[GGA-PBEsol] ordered AlIn0.5Ga0.5O3 (space group R3), at 2 GPa (remark: doubtful): hole effective mass (harmonic mean over directions) = 1.825 m0
[MACE-MPA-0 (machine-learned potential)] Pb2ZrBa3O9 (space group P4/mmm) (remark: without LO-TO splitting): ω_max(Γ) = 638 cm⁻¹
[SevenNet-l3i5 (machine-learned potential)] Sn5Ge4C (space group R3m) (remark: without LO-TO splitting): ω_max(Γ) = 436 cm⁻¹
[r²SCAN] ordered PtPdGe0.5Si1.5 (space group Pm), -3.6% uniaxial strain along [100]: lattice constant a = 5.424 Å, unit-cell parameter b = 3.635 Å, cell length c = 6.121 Å, D_calc = 10.46 g cm⁻³, average nearest-neighbor distance = 2.420 Å, minimum first-shell coordination distance d_min of Pt = 2.401 Å
[GGA-PBEsol] LaLuO3 (space group P21/m), +2.4% biaxial strain in the (100) plane: E_strain = 11.28 meV atom⁻¹, average in-plane normal stress (+ tensile, − compressive) = 5.277 GPa
[MACE-MPA-0 (machine-learned potential)] SnMn3 (space group P63/mmc), +1% biaxial strain in the (0001) plane, other dimensions held: E_strain = 1.666 meV atom⁻¹, average in-plane normal stress (+ tensile, − compressive) = 1.687 GPa
[MACE-MPA-0 (machine-learned potential)] Hf2Ni (space group Fm-3m) (remark: without LO-TO splitting): ω_max(Γ) = 107 cm⁻¹
[GGA-PBEsol] CuPt-ordered In0.5Al0.5P: lattice constant a = 4.010 Å, cell length c = 19.66 Å, D_calc = 3.708 g cm⁻³, average nearest-neighbor distance = 2.408 Å, minimum first-shell coordination distance d_min of Al = 2.355 Å, first-shell Al bond distance (max.) = 2.421 Å